First-principles data

Ca2RuPtO6 [C2/m] by LDA (VWN) (remark: doubtful: it includes the strain energy of another functional's geometry) -> CaPtO<sub>3</sub>–CaRuO<sub>3</sub> mixing energy (Cmcm endmembers as reference) 14.14 meV per atom